Simulation summary

Compound & Symmetry & Case & Method & Specific surface energy [J m⁻²] \\
\hline
magnesium cadmium selenide MgCdSe$_{2}$ & No. 186 & (10-10) surface plane, t$_{film}$ = 11.2 Å & PET-OMAD-S (machine-learned potential) & 0.46 \\
GeSiO4 & P21212 & (010) surface, 4.7 Å film & rigid-ion Morse (force field) & 1.30 \\